## tetragonal ScIn(PO4)2 (#119), (310) face, terminated by O (out of InPO2), with O, O, ScP and O beneath, from the bulk band edges
HSE results
electron affinity: 3.40 eV

## rhombohedral BaMg2(PO4)2 (#148), (01-15) face, O-terminated, with O beneath, from the bulk band edges
r²SCAN results
electron affinity: 1.47 eV

## BaCu2SnSe4 (Ama2), (100) surface, ending in half a plane of Ba over Se, from the bulk band edges
HSE results
electron affinity: 2.68 eV

## rhombohedral Ba3LaInO6 (#167), (12-32) face, terminated by half a plane of La2O2, with O, Ba and 2 O beneath, from the bulk band edges
HSE results
electron affinity: -0.01 eV